DFT results

Formula & Space group & Theory & Result \\
\hline
B$_{8}$C$_{4}$Mo$_{4}$ScTi$_{3}$V$_{4}$ & Cmmm, #65 & r²SCAN & formation energy -0.76 eV per atom \\
KCl(100) (Fm-3m)/Cu$_{2}$ZnSiS$_{4}$(110) (Pmn2$_{1}$) interface, fit 2 & - & r²SCAN+rVV10 & work of separation 0.256 J/m²; shortest distance across 2.39 Å; interface dipole -1.21 eV \\
Fm-3m NaBr(100) on Pm-3m Mg3NF3(100) & - & r²SCAN+rVV10 & work of separation 0.754 J/m²; shortest distance across 2.60 Å; interface dipole 1.12 eV \\
SrF$_{2}$(110) (Fm-3m)/SrZrO$_{3}$(110) (Pm-3m) junction & - & r²SCAN+rVV10 with HSE06 band edges & valence offset (film less substrate) -2.50 eV; conduction offset (film less substrate) 1.72 eV \\